First-principles data

We ran r2SCAN meta-GGA on La2MgCu4Si3 (lanthanum magnesium copper silicide) [P-4m2, no. 115] and found that its 400–700 nm absorption cross section per volume of a sphere in water in the small-particle limit is 16 μm²/μm³ and its 700–1350 nm absorption cross section per volume of a sphere in water in the small-particle limit is 7.3 μm²/μm³.

We ran r2SCAN meta-GGA on Li3Pd intermetallic [Fm-3m, no. 225] and found that its 400–700 nm absorption cross section per volume of a sphere in water in the small-particle limit is 32 μm²/μm³ and its 700–1350 nm absorption cross section per volume of a sphere in water in the small-particle limit is 4.9 μm²/μm³.

We ran r2SCAN meta-GGA on Ti2Ni5Pt intermetallic [Pbam, no. 55] and found that its 400–700 nm absorption cross section per volume of a sphere in water in the small-particle limit is 6.7 μm²/μm³ and its 700–1350 nm absorption cross section per volume of a sphere in water in the small-particle limit is 1.7 μm²/μm³.

We ran r2SCAN+rVV10 on K8CaTe6 [I-42m] and found that its 400–700 nm absorption cross section per volume of a sphere in water in the small-particle limit is 0.56 μm²/μm³ and its 700–1350 nm absorption cross section per volume of a sphere in water in the small-particle limit is 15 μm²/μm³.

We ran r2SCAN meta-GGA on CaTa2Al4 [I4/mmm] and found that its 400–700 nm absorption cross section per volume of a sphere in water in the small-particle limit is 16 μm²/μm³ and its 700–1350 nm absorption cross section per volume of a sphere in water in the small-particle limit is 6.3 μm²/μm³.

When F1 Ni1 Sb1 [Pmmn, no. 59] is calculated with r2SCAN meta-GGA, the 400–700 nm absorption cross section per volume of a sphere in water in the small-particle limit is 19 μm²/μm³ and the 700–1350 nm absorption cross section per volume of a sphere in water in the small-particle limit is 7.0 μm²/μm³.

We ran r2SCAN meta-GGA on YZr5N6 [C2/m] and found that its 400–700 nm absorption cross section per volume of a sphere in water in the small-particle limit is 63 μm²/μm³ and its 700–1350 nm absorption cross section per volume of a sphere in water in the small-particle limit is 0.85 μm²/μm³.

We ran r2SCAN meta-GGA on TiPdPt6 intermetallic [P4/mmm, no. 123] and found that its 400–700 nm absorption cross section per volume of a sphere in water in the small-particle limit is 8.1 μm²/μm³ and its 700–1350 nm absorption cross section per volume of a sphere in water in the small-particle limit is 3.2 μm²/μm³.

When La3Pt2Ga3 intermetallic [P-62m, no. 189] is calculated with r2SCAN meta-GGA, the 400–700 nm absorption cross section per volume of a sphere in water in the small-particle limit is 22 μm²/μm³ and the 700–1350 nm absorption cross section per volume of a sphere in water in the small-particle limit is 4.2 μm²/μm³.

We ran r2SCAN meta-GGA on Sc3Ir2Ga9 intermetallic [Immm, no. 71] and found that its 400–700 nm absorption cross section per volume of a sphere in water in the small-particle limit is 11 μm²/μm³ and its 700–1350 nm absorption cross section per volume of a sphere in water in the small-particle limit is 3.6 μm²/μm³.

When Y2Co2In intermetallic [Immm, no. 71] is calculated with r2SCAN meta-GGA, the 400–700 nm absorption cross section per volume of a sphere in water in the small-particle limit is 18 μm²/μm³ and the 700–1350 nm absorption cross section per volume of a sphere in water in the small-particle limit is 5.4 μm²/μm³.

When MgZr6N (magnesium zirconium nitride) [P-1, no. 2] is calculated with r2SCAN meta-GGA, the 400–700 nm absorption cross section per volume of a sphere in water in the small-particle limit is 17 μm²/μm³ and the 700–1350 nm absorption cross section per volume of a sphere in water in the small-particle limit is 4.8 μm²/μm³.

We ran r2SCAN+rVV10 on La3MgN (lanthanum magnesium nitride) [Pm-3m, no. 221] and found that its 400–700 nm absorption cross section per volume of a sphere in water in the small-particle limit is 28 μm²/μm³ and its 700–1350 nm absorption cross section per volume of a sphere in water in the small-particle limit is 7.4 μm²/μm³.

When ScCu4Si2 [R-3m] is calculated with r2SCAN meta-GGA, the 400–700 nm absorption cross section per volume of a sphere in water in the small-particle limit is 21 μm²/μm³ and the 700–1350 nm absorption cross section per volume of a sphere in water in the small-particle limit is 5.4 μm²/μm³.

We ran r2SCAN meta-GGA on ScHfNi2Ga4 intermetallic [Amm2, no. 38] and found that its 400–700 nm absorption cross section per volume of a sphere in water in the small-particle limit is 14 μm²/μm³ and its 700–1350 nm absorption cross section per volume of a sphere in water in the small-particle limit is 4.1 μm²/μm³.

We ran r2SCAN meta-GGA on ZrAg5 intermetallic [C2/m, no. 12] and found that its 400–700 nm absorption cross section per volume of a sphere in water in the small-particle limit is 21 μm²/μm³ and its 700–1350 nm absorption cross section per volume of a sphere in water in the small-particle limit is 4.7 μm²/μm³.

When FeNi2Au intermetallic [Pmmm, no. 47] is calculated with r2SCAN meta-GGA, the 400–700 nm absorption cross section per volume of a sphere in water in the small-particle limit is 15 μm²/μm³ and the 700–1350 nm absorption cross section per volume of a sphere in water in the small-particle limit is 4.1 μm²/μm³.

When Hf2GaSi (hafnium gallium silicide) [P2_1/m, no. 11] is calculated with r2SCAN meta-GGA, the 400–700 nm absorption cross section per volume of a sphere in water in the small-particle limit is 13 μm²/μm³ and the 700–1350 nm absorption cross section per volume of a sphere in water in the small-particle limit is 6.0 μm²/μm³.

We ran r2SCAN+rVV10 on AuInTe (gold indium telluride) [P3m1, no. 156] and found that its 400–700 nm absorption cross section per volume of a sphere in water in the small-particle limit is 13 μm²/μm³ and its 700–1350 nm absorption cross section per volume of a sphere in water in the small-particle limit is 4.1 μm²/μm³.

We ran r2SCAN meta-GGA on Mg2Pd5InSi2 (magnesium palladium indium silicide) [P4/mbm, no. 127] and found that its 400–700 nm absorption cross section per volume of a sphere in water in the small-particle limit is 24 μm²/μm³ and its 700–1350 nm absorption cross section per volume of a sphere in water in the small-particle limit is 5.5 μm²/μm³.

When LaRhCuGa2 intermetallic [P4/nmm, no. 129] is calculated with r2SCAN meta-GGA, the 400–700 nm absorption cross section per volume of a sphere in water in the small-particle limit is 21 μm²/μm³ and the 700–1350 nm absorption cross section per volume of a sphere in water in the small-particle limit is 4.9 μm²/μm³.

When C1 S3 Se2 Y6 [C2/m, no. 12] is calculated with r2SCAN meta-GGA, the 400–700 nm absorption cross section per volume of a sphere in water in the small-particle limit is 30 μm²/μm³ and the 700–1350 nm absorption cross section per volume of a sphere in water in the small-particle limit is 12 μm²/μm³.

When Ni2RuPd intermetallic [P4/mmm, no. 123] is calculated with r2SCAN meta-GGA, the 400–700 nm absorption cross section per volume of a sphere in water in the small-particle limit is 8.7 μm²/μm³ and the 700–1350 nm absorption cross section per volume of a sphere in water in the small-particle limit is 1.8 μm²/μm³.

We ran r2SCAN meta-GGA on Ta5Ru6Al intermetallic [Immm, no. 71] and found that its 400–700 nm absorption cross section per volume of a sphere in water in the small-particle limit is 8.1 μm²/μm³ and its 700–1350 nm absorption cross section per volume of a sphere in water in the small-particle limit is 4.0 μm²/μm³.

We ran r2SCAN meta-GGA on F1 Ge1 La1 [Cmcm, no. 63] and found that its 400–700 nm absorption cross section per volume of a sphere in water in the small-particle limit is 12 μm²/μm³ and its 700–1350 nm absorption cross section per volume of a sphere in water in the small-particle limit is 3.4 μm²/μm³.

When O1 Sb2 Sr3 [Cmcm, no. 63] is calculated with r2SCAN+rVV10, the 400–700 nm absorption cross section per volume of a sphere in water in the small-particle limit is 22 μm²/μm³ and the 700–1350 nm absorption cross section per volume of a sphere in water in the small-particle limit is 13 μm²/μm³.

When C1 N1 P2 Zr4 [P-3m1, no. 164] is calculated with r2SCAN meta-GGA, the 400–700 nm absorption cross section per volume of a sphere in water in the small-particle limit is 15 μm²/μm³ and the 700–1350 nm absorption cross section per volume of a sphere in water in the small-particle limit is 5.3 μm²/μm³.

When WRu3 intermetallic [Pmmn, no. 59] is calculated with r2SCAN meta-GGA, the 400–700 nm absorption cross section per volume of a sphere in water in the small-particle limit is 7.3 μm²/μm³ and the 700–1350 nm absorption cross section per volume of a sphere in water in the small-particle limit is 3.0 μm²/μm³.

When MgZr2Al3 intermetallic [R-3m, no. 166] is calculated with r2SCAN meta-GGA, the 400–700 nm absorption cross section per volume of a sphere in water in the small-particle limit is 12 μm²/μm³ and the 700–1350 nm absorption cross section per volume of a sphere in water in the small-particle limit is 3.9 μm²/μm³.

We ran r2SCAN meta-GGA on TiFe6Si5 (titanium iron silicide) [Immm, no. 71] and found that its 400–700 nm absorption cross section per volume of a sphere in water in the small-particle limit is 7.1 μm²/μm³ and its 700–1350 nm absorption cross section per volume of a sphere in water in the small-particle limit is 2.9 μm²/μm³.

We ran r2SCAN meta-GGA on As1 Ba1 Ni2 P1 [I4mm, no. 107] and found that its 400–700 nm absorption cross section per volume of a sphere in water in the small-particle limit is 24 μm²/μm³ and its 700–1350 nm absorption cross section per volume of a sphere in water in the small-particle limit is 13 μm²/μm³.

We ran r2SCAN meta-GGA on Dy2Ni3B6 [Cmmm] and found that its 400–700 nm absorption cross section per volume of a sphere in water in the small-particle limit is 19 μm²/μm³ and its 700–1350 nm absorption cross section per volume of a sphere in water in the small-particle limit is 4.6 μm²/μm³.